Calculated properties

the non-polar Pbcn phase of Hf₀.₅Zr₀.₅O₂ with 12.5% of the cations replaced by Ti (in-plane cell vectors of the polar phase's (001) plane scaled by -2% biaxial strain, own orientation of lowest energy, one special quasi-random Hf₁₄Zr₁₄Ti₄O₆₄ cell) was studied in PBEsol (remark: not checked against measurements), where its smallest of the three pseudocubic lattice parameters equals 4.892 Å, its middle pseudocubic lattice parameter equals 5.121 Å and its longest pseudocubic lattice parameter equals 5.669 Å.
Within r²SCAN, an ordered alloy with W substituting for 1 of 16 Ru atoms in Ru (No. 194) (Ru₁₅W (P-6m2), uncharged cell, stretched in the [0001] direction with all other strains free to relax) is found to have a bond length d of the most stretched Ru–Ru pair at a tensile strain of 13.8% of 3.064 Å, a bond length d of the most stretched Ru–Ru pair at a tensile strain of 14.1% of 3.074 Å, a bond length d of the most stretched Ru–Ru pair at a tensile strain of 14.4% of 3.078 Å and a bond length d of the most stretched Ru–Ru pair at a tensile strain of 15% of 3.107 Å.
A surface Co atom (bonded to 9 Co, and to 2 F of the adsorbate; 0.1 Å above the adsorbate-free surface's top heavy atom) beside the adsorbed product of the step WF5* → WF4* + F* (earlier: WF6 dissociates at its bond to F) on bare Co(0001) (coverage 1.19 per nm²) was studied in r2SCAN ΔSCF on r2SCAN+rVV10 geometries (remark: its lab check passed, but had no case like this; the product may have lower forms; about the mean of a spin-split line), where its cobalt 2p3/2 core-electron binding energy shift (ΔCEBE) from the same level in the substrate equals 0.01 eV, its initial-state component of the Co 2p3/2 binding energy shift with respect to the substrate line equals -0.15 eV and its screening component of the substrate-referenced cobalt 2p3/2 binding-energy shift equals 0.16 eV.
Within HISS, extra O atom at an interstitial site near the amorphous Al₂O₃/amorphous In₃GaZn₂O₈ interface (3.6 Å into the amorphous Al2O3 from interface 1, bonded to 1 Al + 1 In + 1 O at charge +1, bonded to 3 Al at charge -2, Fermi level at the VBM of amorphous In3GaZn2O8, against O2 molecules) (remark: one site in one model; not checked against measurements) is found to have a defect formation energy in charge state 0 of 1.35 eV and a defect formation energy in charge state -2 of 5.90 eV.
Within LC-ωPBE-D3(BJ)/SMD//B3LYP-D4, the aqueous cleavage of the Si-N bond of Si(NHSiH3)(NH2)2-NHSiH3 (a cluster model of silicon nitride) by H3PO4 with H3O⁺ (3 further explicit waters, etchant at 1 mol/L, its parts already together, associative path) (remark: this method missed its lab check) is found to have a Gibbs free energy of the third intermediate (adduct) relative to the separated reactants at 25 °C of -70.9 kJ/mol, a Gibbs free energy of the fourth transition state (Si-N bond cleavage) relative to the separated reactants at 25 °C of -49.3 kJ/mol and a ΔG of the product complex vs. separated reactants (25 °C) of -127.9 kJ/mol.
the third intermediate in the aqueous cleavage of the Si-O bond of Si(OSiH3)(OH)2-OH (a cluster model of SiO2) by two HF (3 further explicit waters, etchant at 1 mol/L, its parts already together, associative path; at this point: adduct) was studied in B3LYP-D4/C-PCM, where its Si(central)–O(leaving) bond length equals 1.855 Å, its Si–F distance to the incoming group equals 1.713 Å and its angle of the new bond relative to the bond to the leaving group equals 179 °.
Within PBEsol, the point defect Coᵢ in diamond cubic Si (No. 227) (defect charge +1, spin magnetic moment 2 μB) (remark: sensitive to a small gap between the defect's levels) is found to have a Co–Si stretching force constant for the 4 nearest Si neighbors of 2.7 eV/Å² and a k_stretch(Co–Si) for the 5th–10th nearest Si of 0.5 eV/Å².
Within HSE06 ΔSCF on r2SCAN+rVV10 geometries, a C atom (in C8H20N2Ti; bonded to 3 H and C; one of 4 alike) of the adsorbed product of the step O-H* + O-Ti(NEt2)3* → (O)2Ti(NEt2)2* + HNEt2 (earlier: Ti(NEt2)4 binds at O-H and loses NEt2 as HNEt2) on hydroxylated anatase TiO₂(001) at a terminal OH coverage of 4.7 nm⁻² (coverage 0.78 × 10¹⁴ cm⁻²) (remark: its lab check passed, but had no case like this; the real surface's full reconstruction is left out; the product may have lower forms) is found to have a BE(C 1s) relative to E_vac of the surface prior to adsorption (single-line experimental calibration) of 290.22 eV.
The point defect F_Se in ordered ZnSe₀.₂₅S₀.₇₅ (No. 215) (ordered phase of the alloy) was studied in r²SCAN, where its closest fluorine–zinc distance, charge state +1 equals 2.07 Å, its off-centre displacement of the F atom at charge +1 equals 0.44 Å, its closest fluorine–zinc distance, charge state -1 equals 1.97 Å and its off-centre displacement of the F atom at charge -1 equals 1.09 Å.
An In atom (bonded to 6 O; 2.79 Å from the defect) at interstitial H (charge -1; as a hydroxyl; nearest metals Ga at 2.4 Å, Zn at 2.6 Å, In at 2.8 Å, Ga at 3.0 Å and Ga at 3.1 Å) in amorphous In-Ga-Zn oxide (In:Ga:Zn = 2:3:1) was studied in r²SCAN (remark: not checked against measurements; a learned potential made the glass; metals trap two of the electrons, and in HSE06 such forms are almost never as stable as charge +1; includes a lasting rearrangement of the glass; without the cell's charged background, about 0.2 eV higher per unit of positive charge; with the core hole its sign may differ), where its initial-state ΔBE(In 1s) vs. the In mean in the defect-free film equals 0.01 eV and its initial-state ΔBE(In 1s) vs. the same atom without the defect equals 0.27 eV.
Within HSE06 (relaxed in HSE06), interstitial hydrogen in low-density amorphous InGaZnO₄ (5.24 g/cm³) (structure 6, 168 atoms per cell, EF = EC, μ = ½E(H₂)) (remark: a learned potential made the glass; not checked against measurements; includes a lasting rearrangement of the glass) is found to have a formation energy of the charge -1 defect at its most stable site as an OH group with two electrons trapped alongside of -0.31 eV.
Within harmonic transition-state theory on optB88-vdW//rev-vdW-DF2, the reaction Ni(CH2CHCH2)* → Ni* + CH2CHCH2* on Ni/Si-terminated NiSi(010) (axes b < a < c) (remark: the same calculation in rev-vdW-DF2 missed its lab check on barriers; only an estimate, as no saddle converged) is found to have a log10 of the forward rate constant in s⁻¹ at 200 °C of 6.0, a log10 of the forward rate constant in s⁻¹ at 300 °C of 7.3, a log10 of the forward rate constant in s⁻¹ at 400 °C of 8.2 and a log10 kb (s⁻¹ per site, unit coverages) at 300 °C of 7.8.
Within G0W0@ωB97X-D3(BJ)//ωB97X-D3(BJ), gaseous GaCl3(PH3) (name: trichloro(phosphine)gallium) (remark: not checked against measurements) is found to have a negative of the energy of occupied level 8 relative to vacuum, counted from the highest, degenerate levels grouped of 24.2 eV, a negative of the energy of occupied level 9 relative to vacuum, counted from the highest, degenerate levels grouped of 24.9 eV, a negative of the energy of occupied level 10 relative to vacuum, counted from the highest, degenerate levels grouped of 27.3 eV and a negative of the energy of occupied level 11 relative to vacuum, counted from the highest, degenerate levels grouped of 27.4 eV.
An F atom (bonded to W, and to Hf of the surface; F-W 2.15 Å, F-surface Hf 2.13 Å) of intact adsorbed WF6 on pristine (001) facet of m-HfO₂ (coverage 0.95 × 10¹⁴ cm⁻²) was studied in r2SCAN on r2SCAN+rVV10 geometries (remark: the surface is metastable, as it has a lower form; at best metastable, as a reacted form is lower; a bond of the surface opens), where its ground-state Bader charge of F equals -0.72 e, its Bader charge on F in the core-hole state, including the charge of the hole equals -0.01 e and its adsorbate Bader electron gain in the core-hole state (overstates charge transfer) equals 0.19.
Within r2SCAN on r2SCAN+rVV10 geometries, an S atom (bonded to O and Si of the surface) of reacted atomic S (turned into HOS (with OH from the slab, on Si)) on α-quartz SiO2(0001) with 9.7 geminal silanols per nm² (coverage 0.70 per nm²) (remark: other products may be lower) is found to have a ground-state Bader charge of S of -0.16 e, a Bader charge on S in the core-hole state, including the charge of the hole of 0.14 e and an adsorbate Bader electron gain in the core-hole state (overstates charge transfer) of 0.69.
An F atom (bonded to Mo; one of 6 alike) of intact adsorbed MoF6 on bare InP(110) (coverage 0.68 per nm²) was studied in r2SCAN ΔSCF on r2SCAN+rVV10 geometries (remark: not checked against measurements), where its initial-state component of the F 1s binding energy shift with respect to F bound to Mo in gaseous MoF₆ equals -1.40 eV.
Within HSE06, interstitial O near the Al₂O₃–In₀.₅Ga₀.₅As(001) interface (As-terminated In₀.₅Ga₀.₅As) (3.1 Å into the In0.5Ga0.5As from interface 1, the upper As-terminated (001) face of In0.5Ga0.5As against Al2O3, bonded to 1 As + 1 Ga at charge 0, bonded to 1 Al + 1 Ga at charge -2) (remark: one site in one model; shallow levels aren't counted) is found to have a q (E_VBM ≤ EF ≤ E_CBM, In₀.₅Ga₀.₅As) of 0.00 e.
the elementary step SiHCl₃* → SiHCl₂* + Cl* on CoSi(100) (Co/Si termination, Si precoverage 13.7 nm⁻²) (supercell area of 1.17 nm²) was studied in harmonic transition-state theory on RPBE//rev-vdW-DF2 (remark: the saddle is mainly another motion than the bond's breaking; the reactant is unbound in this method, so this means little), where its log10 of the forward rate constant in s⁻¹ at 200 °C equals 2.5, its log10 of the forward rate constant in s⁻¹ at 300 °C equals 4.2 and its log10 of the forward rate constant in s⁻¹ at 400 °C equals 5.4.
The point defect Cd_Ge in argutite (GeO₂) (charge -1, spin 1/2, about D2h symmetry, nucleus: Ge with 6 O at 1.85 to 1.91 Å, 3.45 Å from the atom with the most spin, mean of 4 alike) was studied in DD-PBE0 on HSE06 geometries (remark: the isotropic part lacks core polarization), where its ⁷³Ge Fermi contact hyperfine interaction equals 3.96 MHz and its ⁷³Ge anisotropic hf coupling A_aniso (A∥ = A_iso + 2A_aniso) equals -0.14 MHz.
Random vacancies on the Co sublattice of Co₂Si (No. 62) (orientational average without atomic motion, starting from ferromagnetic order, defects on 5% of cobalt positions or 3.1 out of 100 sites in the crystal) was studied in LDA + Kubo-Greenwood on PBEsol geometries (remark: may be somewhat high, as the method gives the perfect crystal a resistivity too; unreliable and perhaps mostly an artifact, as the method gives even the perfect crystal a sizable resistivity; the host has few or slow carriers, so it may be off severalfold; functionals differ widely on it; any ferromagnetism of this host is weak, and may not be real), where its ρ0↑ (↑ = spin parallel to the starting moments) equals 210 μΩ cm and its single-spin-channel residual resistivity ρ0 (spin antiparallel to the initial magnetisation) equals 240 μΩ cm.
Within r²SCAN, iodine trapped by the nitrogen vacancy in NTi₂ (No. 136) (remark: not checked against measurements; the lowest interstitial has a host atom off its site, which may take a high barrier to reach; in the undisturbed crystal it would dissolve less, bind to vacancies more strongly and perhaps move faster; the small cell strains the interstitial, raising its energy) is found to have a log10 of the vacancy concentration per host atom required to trap 50% of the I at 100 °C of -16.7, a log10 of the vacancy concentration per host atom required to trap 50% of the I at 400 °C of -9.5 and a log10 of the vacancy concentration per host atom required to trap 50% of the I at 800 °C of -6.1.
A Ga_As-O_As pair in zinc-blende AsGa (No. 216) (charge 0, spin 1/2, about C1 symmetry, nucleus: As with 4 Ga at 2.46 to 2.52 Å, 3.77 Å from the atom with the most spin) was studied in r2SCAN on HSE06 geometries (remark: the isotropic part lacks core polarization; in a test radical the isotropic part was over 25% off the all-electron value), where its ⁷⁵As isotropic hfcc equals 76.5 MHz and its axial component T of the As-75 hyperfine tensor (A∥ = a_iso + 2T) equals 27.0 MHz.
The etch step (*N)3Si(NH2) + HCl(g) → (*N)2SiCl(NH2) + *NH (HCl breaking the Si-N back bond) on β-Si3N4(10-10) with 4.5 NH2 and 4.5 NH per nm² (1.32 nm² cell) was studied in r2SCAN+rVV10, where its calculated band gap of the thin slab before the reaction step, including surface states equals 4.13 eV and its calculated electronic gap of the thin slab model with surface-bound products, counting surface states equals 3.89 eV.
An O atom (bonded to 2 In and 2 Ga; 3.28 Å from the defect) at an O vacancy (charge 0; the missing O was bonded to 3 Ga; nearest metals Ga at 1.4 Å, Ga at 1.8 Å, Ga at 2.2 Å, Ga at 3.4 Å and Ga at 3.4 Å) in a-In-Ga-O (cation ratio In:Ga = 1:5) was studied in HSE06 on r2SCAN geometries (remark: such values missed their lab check; a learned potential made the glass), where its electric quadrupole coupling constant C_Q of the O-17 nucleus equals -2.19 MHz.